First-principles data

1. MnCdZn14Ge16As24P8 in P1: r2SCAN crystallographic density D<sub>x</sub> 5.05 g/cm^3, signed distance to the hull of all other phases (positive above) 13 meV per atom, cohesive energy per atom 3.09 eV atom⁻¹, DOS at the Fermi level 0.00 per eV per atom
2. Ni(HCO<sub>2</sub>)<sub>2</sub>·2H<sub>2</sub>O in #14: r2SCAN+U crystallographic density D<sub>x</sub> 2.23 g/cm^3, signed distance to the hull of all other phases (positive above) 73 meV per atom
3. LiCrHfS4 in Imma: r2SCAN crystallographic density D<sub>x</sub> 4.43 g/cm^3, signed distance to the hull of all other phases (positive above) 3 meV per atom, cohesive energy per atom 4.83 eV atom⁻¹
4. W<sub>3</sub>TeSe<sub>5</sub> in #36: r2SCAN+rVV10 crystallographic density D<sub>x</sub> 9.18 g/cm^3, signed distance to the hull of all other phases (positive above) 15 meV per atom, cohesive energy per atom 5.09 eV atom⁻¹
5. Cu<sub>2</sub>La<sub>2</sub>SrO<sub>6</sub> in #139: r2SCAN crystallographic density D<sub>x</sub> 6.66 g/cm^3, signed distance to the hull of all other phases (positive above) 8 meV per atom, cohesive energy per atom 5.66 eV atom⁻¹
6. Al<sub>2</sub>PdSe<sub>3</sub> in #9: r2SCAN crystallographic density D<sub>x</sub> 4.94 g/cm^3, signed distance to the hull of all other phases (positive above) 173 meV per atom, cohesive energy per atom 3.86 eV atom⁻¹
7. Ca3MgCdO5 in I4mm: r2SCAN crystallographic density D<sub>x</sub> 4.36 g/cm^3, signed distance to the hull of all other phases (positive above) 73 meV per atom, cohesive energy per atom 5.04 eV atom⁻¹
8. C5A3 (Al<sub>6</sub>Ca<sub>5</sub>O<sub>14</sub>): r2SCAN crystallographic density D<sub>x</sub> 3.06 g/cm^3, signed distance to the hull of all other phases (positive above) 0 meV per atom, cohesive energy per atom 6.18 eV atom⁻¹; vs experimental value: density = 3067 kg/m³, or 3.067 g/cm³ (X-ray density)
9. Sn<sub>2</sub>CoFe in #10: r2SCAN crystallographic density D<sub>x</sub> 8.26 g/cm^3, signed distance to the hull of all other phases (positive above) 178 meV per atom, cohesive energy per atom 3.91 eV atom⁻¹, DOS at the Fermi level 0.38 per eV per atom
10. Mg2SnSiP4 in I-4: r2SCAN+rVV10 crystallographic density D<sub>x</sub> 2.92 g/cm^3, signed distance to the hull of all other phases (positive above) 4 meV per atom, cohesive energy per atom 3.72 eV atom⁻¹
11. NbCuSe<sub>2</sub> in #186: r2SCAN+rVV10 crystallographic density D<sub>x</sub> 6.97 g/cm^3, signed distance to the hull of all other phases (positive above) 146 meV per atom, cohesive energy per atom 4.68 eV atom⁻¹
12. InCdAsTe in #31: r2SCAN+rVV10 crystallographic density D<sub>x</sub> 5.73 g/cm^3, signed distance to the hull of all other phases (positive above) 26 meV per atom, cohesive energy per atom 2.80 eV atom⁻¹
13. Al<sub>4</sub>Hg<sub>3</sub>Li<sub>6</sub>SiS<sub>14</sub> in #143: r2SCAN crystallographic density D<sub>x</sub> 3.47 g/cm^3, signed distance to the hull of all other phases (positive above) 29 meV per atom, cohesive energy per atom 3.68 eV atom⁻¹
14. ReCu<sub>2</sub>Cl<sub>6</sub> in #148: r2SCAN+rVV10 crystallographic density D<sub>x</sub> 4.59 g/cm^3, signed distance to the hull of all other phases (positive above) 26 meV per atom, cohesive energy per atom 3.48 eV atom⁻¹
15. 2H delafossite AlCuO<sub>2</sub>: r2SCAN+U crystallographic density D<sub>x</sub> 5.12 g/cm^3, signed distance to the hull of all other phases (positive above) -43 meV per atom; vs experimental value: AlCuO2 (rhombohedral, R-3m): density = 5.104 g/cm³ (X-ray)
16. AuKTe in #194: r2SCAN crystallographic density D<sub>x</sub> 6.43 g/cm^3, signed distance to the hull of all other phases (positive above) -54 meV per atom, cohesive energy per atom 2.95 eV atom⁻¹, DOS at the Fermi level 0.02 per eV per atom
17. CdSc2Se4 in Fd-3m: r2SCAN crystallographic density D<sub>x</sub> 4.80 g/cm^3, signed distance to the hull of all other phases (positive above) -4 meV per atom, cohesive energy per atom 4.38 eV atom⁻¹
18. Mn<sub>2</sub>SrBaO<sub>6</sub> in #157: r2SCAN crystallographic density D<sub>x</sub> 5.43 g/cm^3, cohesive energy per atom 5.33 eV atom⁻¹
19. KBa3Cu8S8 in Pm: r2SCAN crystallographic density D<sub>x</sub> 5.14 g/cm^3, signed distance to the hull of all other phases (positive above) 8 meV per atom, cohesive energy per atom 4.11 eV atom⁻¹, DOS at the Fermi level 0.27 per eV per atom
20. Ca<sub>9</sub>Sb<sub>2</sub>Te<sub>6</sub> in #162: r2SCAN+rVV10 crystallographic density D<sub>x</sub> 3.89 g/cm^3, signed distance to the hull of all other phases (positive above) 90 meV per atom, cohesive energy per atom 4.02 eV atom⁻¹
21. TiZn16Sn8Si7P32 in P-4: r2SCANh crystallographic density D<sub>x</sub> 4.03 g/cm^3
22. SbP<sub>8</sub> in #12: r2SCAN+rVV10 crystallographic density D<sub>x</sub> 3.19 g/cm^3, signed distance to the hull of all other phases (positive above) 35 meV per atom, cohesive energy per atom 3.43 eV atom⁻¹, DOS at the Fermi level 0.12 per eV per atom
23. α-As<sub>2</sub>Te<sub>3</sub> in #12: r2SCAN+D4 crystallographic density D<sub>x</sub> 5.98 g/cm^3, signed distance to the hull of all other phases (positive above) -3 meV per atom; vs experimental value: density = 6 g/cm³ (monoclinic, single crystal, 293 K)
24. Pt9Al in P-62m: r2SCAN crystallographic density D<sub>x</sub> 19.59 g/cm^3, signed distance to the hull of all other phases (positive above) 33 meV per atom, cohesive energy per atom 5.74 eV atom⁻¹, DOS at the Fermi level 1.26 per eV per atom